Computed values

Calculations on substitutional gold paired with substitutional bismuth in diamond cubic elemental silicon (No. 227) (charge -1, spin 1/2, about C1 symmetry, nucleus: Si with 4 Si at 2.36 to 2.37 Å, 5.93 Å from the atom with the most spin) with PBEsol on HSE06 geometries (remark: the isotropic part lacks core polarization) yield an A_iso(²⁹Si) of -12.5 MHz and a b(²⁹Si) (A∥ = a + 2b) of -3.28 MHz.

With DD-PBE0 on HSE06 geometries, we obtain for chlorine substituting for carbon paired with titanium substituting for silicon in 4H-carborundum (4H polytype, charge -1, spin 1, on the quasi-cubic site of C and the quasi-cubic site of Si, about Cs symmetry, nucleus: Si with 3 C at 1.82 to 1.84 Å and 1 Cl at 2.22 Å, 3.8 Å from the atom with the most spin, mean of 2 alike) (remark: the isotropic part lacks core polarization) an A_iso(²⁹Si) of -18.9 MHz and a b(²⁹Si) (A∥ = a + 2b) of -1.84 MHz.